Within harmonic transition-state theory on RPBE//rev-vdW-DF2, the bond scission of adsorbed CH2CHCHO that gives CH2CHCO* and H* on ruthenium (0001) is found to have a log10 of the forward rate constant in s⁻¹ at 200 °C of 11.2, a log10 of the forward rate constant in s⁻¹ at 300 °C of 11.5, a log10 of the forward rate constant in s⁻¹ at 400 °C of 11.7, a log10 of the reverse reaction rate per site in s⁻¹ at unit coverages and 300 °C of 8.3 and a log10 of the probability of reaction per surface impingement from the gas at 300 °C of 0.0.

Within harmonic transition-state theory on rev-vdW-DF2, the reaction MoH2(cyclo[CCHCHCHCH])(Cp)* → MoH2(Cp)* + cyclo[CCHCHCHCH]* on Mo(321) (remark: this method missed its lab check on barriers) is found to have a log10 of the forward rate constant in s⁻¹ at 200 °C of 8.2, a log10 of the forward rate constant in s⁻¹ at 300 °C of 9.0, a log10 of the forward rate constant in s⁻¹ at 400 °C of 9.6 and a log10 of the reverse reaction rate per site in s⁻¹ at unit coverages and 300 °C of 5.1.